How well do first-principles methods describe C54 TiGe2 (Fddd)?

Density
- calculated, r²SCAN+rVV10: 6.82 g/cm³
- calculated, BEEF-vdW: 6.59 g/cm³
- calculated, DFT (r2SCAN): 6.752 g/cm³
- calculated, DFT (LDA): 7.09 g/cm³
- calculated, DFT (PBE): 6.617 g/cm³
- calculated, DFT (PBEsol): 6.9 g/cm³
- expt.: 6.69 g/cm³ (TiSi2 type, X-ray)

Resistivity at 300 K
- calculated, DFT (r2SCAN): 13.9 μΩ cm
- calculated, phonons alone in r²SCAN, at 300 K: 13.91 μΩ cm
- calculated, DFT (PBEsol): 13.13 μΩ cm
- expt.: 20 μΩ cm

Band gap
- calculated, revPBE: 0.00 eV
- calculated, DFT (LDA): 0.00 eV
- calculated, DFT (PBE): 0.00 eV
- calculated, DFT (r2SCAN): 0.00 eV
- calculated, LDA (VWN): 0.00 eV
- calculated, r²SCAN+SOC: 0.00 eV
- calculated, HSE03: 0.00 eV
- calculated, r²SCAN+D3(BJ)-ATM: 0.00 eV
- calculated, DFT (PBEsol): 0.00 eV
- calculated, TPSS: 0.00 eV
- calculated, BEEF-vdW: 0.00 eV
- calculated, HISS+SOC: 0.00 eV
- calculated, hybrid DFT (HSE06): 0.00 eV
- calculated, PBE+rVV10L: 0.00 eV
- expt.: 0 eV (metallic, no gap)